decomposition of surface-bound COOH to surface-bound CO2 and H on Ru(10-15) with 8.9 coadsorbed CO per nm², periodic surface cell of 1.35 square nanometres
functional: r2SCAN+rVV10//rev-vdW-DF2
remark: not checked against measurements; the layer rearranges into a higher form than its reference, and a lower one may exist; the search may have missed a lower arrangement of the layer
reaction energy (each species adsorbed separately): -0.23 eV

bare Al(111), band of the antisymmetric deformation of CH3 bonded to Si (mixed with the antisymmetric deformation of CH3 bonded to Al; 4 modes per cell) at the reacting site after the step SiMe3* → SiMe2* + Me* (earlier: SiMe3(NMe2) dissociates at its bond to NMe2), 1.1 nm² cell
functional: DFT-PBEsol
remark: such values missed their lab check in r2SCAN+rVV10; the product may have lower forms
harmonic wavenumber (intensity-weighted mean): 1367 cm-1

pristine β-Ga2O3(010), C atom (in C2H5; bonded to 2 H and C, and to Ga of the surface) of reacted ZnEt2 (split into C2H5Zn (on Ga and O) and C2H5 (on Ga)), adsorption density 0.73 nm⁻²
functional: r2SCAN ΔSCF on r2SCAN+rVV10 geometries
remark: its lab check passed, but had no case like this; the surface is metastable, as it has a lower form; other products may be lower
core-level C 1s binding energy (from the vacuum level of the adsorbate-free surface, calibrated to one measured line): 289.47 eV

ordered AlSb0.75As0.25 in P-43m, cubic, niobium atom occupying an aluminum lattice site, ordered alloy, chemical potentials referenced to the elemental phases
functional: r2SCAN+rVV10 with HSE06 band edges
remark: not checked against measurements
formation energy with Fermi level in mid gap: 2.10 eV
most stable charge with Fermi level in mid gap: 0.00 e

gas-phase dissociation Ti(MeCp)H3⁺ (rearranged) → Ti(MeCp)H2⁺ (rearranged) + H
functional: ωB97M-V//ωB97X-D3(BJ)
remark: not checked against measurements; unsure, as CCSD(T) disagrees
dissociation energy at 0 K: 1.03 eV

polar orthorhombic (Pca21) Hf0.5Zr0.5O2, clamped to the polar phase's (101) plane at -2% biaxial strain, in its own lowest orientation, one quasi-random Hf16Zr16O64 cell
functional: r2SCAN+rVV10
remark: not checked against measurements
computed band gap: 4.62 eV

N on O's site with added H near the interface of amorphous Al2O3 on amorphous In3GaZn2O8, 2.4 Å into the amorphous In3GaZn2O8 from interface 1
functional: HISS
remark: one site in one model; shallow levels aren't counted; the passivant doesn't stay bonded at the defect; includes a wider rearrangement of the stack; a more oxidized form may be more stable; its depth differs with its charge
stable charge with the Fermi level at the VBM of amorphous In3GaZn2O8: 6 e
stable charge with the Fermi level at the CBM of amorphous In3GaZn2O8: 0.00 e

the reaction Co(CH2CHCH)(CO)3* → Co(CO)3* + CH2CHCH* on Co/Si-terminated CoSi2(110)
functional: rev-vdW-DF2
remark: this method puts whole depositions too far uphill
reaction energy (each species adsorbed separately): -1.26 eV

TaAs in I41md, tetragonal, free-standing (001) nanofilm (thickness 1.17 nm), 8 atomic layers thick, inequivalent surfaces, Ta-terminated top covered by an ordered oxygen overlayer at 8.4 atoms nm⁻², T = 300 K, current ∥ the less conductive in-plane ⟨100⟩ axis
functional: PBEsol on rescaled r2SCAN geometries
remark: not checked against measurements
ballistic conductance per width (Fermi level shifted by -0.2 eV): 6.55 G₀/nm
ballistic conductance per width (Fermi level shifted by -0.1 eV): 5.82 G₀/nm
ballistic conductance per width (Fermi level shifted by +0.1 eV): 3.67 G₀/nm
ballistic conductance per width (Fermi level shifted by +0.2 eV): 3.59 G₀/nm

α-cristobalite SiO2(101) slab with single (Q3) silanols at a coverage of 4.9 nm⁻², Sb atom (in C4H12N2Sb; bonded to 2 N, and to O of the surface) of the adsorbed product of the step O-H* + Sb(NMe2)3 → O-Sb(NMe2)2* + HNMe2, adsorption density 0.61 nm⁻²
functional: PBEsol ΔSCF on r2SCAN+rVV10 geometries
remark: its lab check passed, but had no case like this; its calibration, in a metal, may not carry over; the product may have lower forms; less sure, as electrons probably drifted into a level that the hole pulls down
core-level Sb 3d5/2 binding energy (from the vacuum level of the adsorbate-free surface, calibrated to one measured line): 535.60 eV

clean MgO(100) surface, ordered monolayer of the sulfonic acid C8H18O3S (R-SO3H → RSO3* + H*, R = octyl, H* on a surface anion), 1-molecule cell, 3.79 molecules/nm²
functional: BEEF-vdW on rev-vdW-DF2 geometries
remark: this kind of calculation missed its lab check; such changes were mostly too negative
change in work function on coating (the step in the vacuum level, with no band bending): 0.92 eV

monoclinic HfO2 in P21/c, Al on Hf's site next to Sc on Hf's site, charge -1, spin 1/2, about C1 symmetry, nucleus: Hf with 7 O at 2.03 to 2.29 Å, 2.12 Å from the atom with the most spin
functional: r2SCAN on HSE06 geometries
remark: this charge is never the stable one; the isotropic part lacks core polarization
isotropic ¹⁷⁷Hf hyperfine coupling a: -20.9 MHz
axial ¹⁷⁷Hf hyperfine coupling b (A∥ = a + 2b): 0.75 MHz

a single Co adatom on Zn(0001)
functional: r2SCAN+rVV10
remark: this method missed its lab check on barriers; the adatom is metastable, as it's lower once it enters or rearranges the surface; functionals disagree on its spin
hopping diffusion barrier in the easiest direction: 0.057 eV
barrier for exchange with a surface atom: 0.457 eV

Ir(111) slab with a p(2×2) array of O adatoms in threefold fcc positions (¼ monolayer), N atom (bonded to 2 H and C, and to Ir of the surface; donating 2 H bonds to O) of intact adsorbed tBuNH2, adsorption density 0.98 nm⁻²
functional: r2SCAN on r2SCAN+rVV10 geometries
Bader charge of N (ground state): -1.12 e
Bader charge of N (with the core hole, counting its charge): -1.24 e
adsorbate's gain of Bader electrons with the core hole (which overstates the charge transfer): 0.42

4H-SiC, carbon on the silicon site next to carbon on the silicon site, 4H polytype, charge +1, C1 symmetry, local vibrational mode: the 2nd highest of 5
functional: RPBE at r2SCAN's lattice
remark: may lie within the host's longitudinal optical band
harmonic wavenumber: 986 cm-1

VOF3(OH)²⁻ (aq), distorted trigonal bipyramidal, doublet
functional: B3LYP-D4/C-PCM with no outer waters
O-H bond length of the most positive H: 0.969 Å
zero-point energy: 56.9 kJ/mol
coordination number of V: 5

CH2CH2OH adsorbed on Mo(110) precovered with 1.1 PhMe per nm², periodic surface cell of 1.75 square nanometres
functional: r2SCAN+rVV10//rev-vdW-DF2
remark: the same calculation in rev-vdW-DF2 missed its lab check on clean surfaces; the clean surface was searched harder than the layer; the clean surface's cell may differ in width
change in adsorption energy from the clean surface (positive if weaker): 0.16 eV

amorphous indium gallium zinc oxide with an atomic ratio of In:Ga:Zn = 2:1:3, O atom (bonded to 2 In and 1 Zn; to 3 In and 1 Zn without the defect; 2.86 Å from the defect) at an O vacancy (charge +2; the missing O was bonded to 2 In and 1 Zn; nearest metals Zn at 2.4 Å, Zn at 2.6 Å, In at 2.7 Å, In at 3.0 Å and In at 3.1 Å)
functional: DFT-r2SCAN
remark: not checked against measurements; a learned potential made the glass; without the cell's charged background, about 0.2 eV higher per unit of positive charge; with the core hole its sign may differ
initial-state O 1s binding-energy shift (relative to its element's mean in the defect-free film): 0.01 eV
initial-state O 1s binding-energy shift (relative to the same atom without the defect): -0.12 eV

interstitial O near the interface of amorphous Al2O3 on bixbyite In2O3(001), 5.0 Å into the amorphous Al2O3 from interface 1, bonded to 2 Al + 1 O at charge 0, bonded to 3 Al at charge -2
functional: DFT-HSE06
remark: one site in one model; a metastable level; its depth differs with its charge; this method missed its lab check; includes rebonding
mass-weighted displacement ΔQ between the charge states (-1/-2): 19.4 amu^½ Å

ZrSi2 in Cmcm, orthorhombic, ruthenium atom occupying a silicon lattice site, lowest of the nonequivalent sites, elemental-reference or zero-vacancy-energy bounds for the rich limits, equilibrium with other compounds disregarded
functional: optB86b-vdW on r2SCAN geometries
remark: not checked against measurements
solution energy (Zr-rich, Ru from bulk Ru): -0.23 eV
solution energy (Si-rich, Ru from bulk Ru): 0.77 eV

Cl_i in the amorphous HfO2 plus amorphous SiO2 stack between TiN(001) electrodes, with an excess O areal density of 1.7 nm⁻², 2.3 Å from the electrode's outer plane at interface 1 (with the amorphous HfO2), 8.6×10¹³ per cm²
functional: DFT-HSE06
remark: one site in one model; the defect moves or rebonds away from this site; includes a wider rearrangement of the stack; not checked against measurements
formation energy at the electrode's Fermi level (against Cl2 molecules): -2.13 eV

gaseous MoCp(NH2)2, name: diamido(cyclopentadienyl)molybdenum
functional: binary-encounter-Bethe (BEB) theory on G0W0 levels//ωB97X-D3(BJ)
remark: not checked against measurements; a ground state's spin is unsure
total electron-impact ionization cross section at 8 eV: 0.359 Å²
total electron-impact ionization cross section at 10 eV: 1.51 Å²
total electron-impact ionization cross section at 12 eV: 3.29 Å²
total electron-impact ionization cross section at 15 eV: 6.31 Å²
total electron-impact ionization cross section at 20 eV: 11.6 Å²
total electron-impact ionization cross section at 30 eV: 18.7 Å²

the gas-phase protolysis SiH(CH3)2(OCH3) + CH3OH → SiH(CH3)(OCH3)2 + CH4
functional: transition-state theory with Eckart tunneling on ωB97M-V//ωB97X-D3(BJ)
remark: this method missed its lab check on rates
log10 of the rate constant in cm³ molecule⁻¹ s⁻¹ (100 °C, high-pressure limit): -36.4
log10 of the rate constant in cm³ molecule⁻¹ s⁻¹ (200 °C, high-pressure limit): -31.9
log10 of the rate constant in cm³ molecule⁻¹ s⁻¹ (300 °C, high-pressure limit): -29.0
log10 of the rate constant in cm³ molecule⁻¹ s⁻¹ (400 °C, high-pressure limit): -26.8

cubic Dy2O3, interstitial ruthenium
functional: DFT-HSE06
remark: a lower state may be missing; this method missed its lab check on levels
emission width at 300 K (hole capture at charge +1): 0.76 eV